Computed values

Pb$_{3}$Se$_{2}$Te [#11], (010) face, 4.4 Å thick layer
functional: HSE06
calculated band gap: 1.94 eV